Computed values

Compound, Case, Functional, Remark, k_B T² d ln k/dT for the reaction from the adsorbed state at 250 °C [eV], Decadic logarithm of the rate coefficient in s⁻¹ for reaction out of the adsorbed state at 250 °C, "Decadic logarithm of the reverse reaction rate constant, k in s⁻¹, at 250 °C", log10 of the reaction probability at 250 °C
"SiOCH, modeled as methylated amorphous SiO₂ with 2.8 Si-CH₃ and 1.4 OH per nm²", "reaction O-H* + Ru(EtCp)2 → O-Ru(EtCp)* + EtCpH (Ru(EtCp)2 = bis(ethylcyclopentadienyl)ruthenium) at a full inhibitor layer of bis(dimethylamino)dimethylsilane (bound by SiMe2(NMe2)2 + H* → SiC4H12N* + C2H7N; 0.7 per nm²), lateral cell area 1.45 nm², under 10 Pa of gas", transition-state theory on rev-vdW-DF2//r2SCAN+rVV10, not checked against measurements; an unconfirmed saddle; one patch of a glass that a learned potential made; the slab may have a lower form; with estimated vibrations, 2.27, -8.7, 7.9, -22.6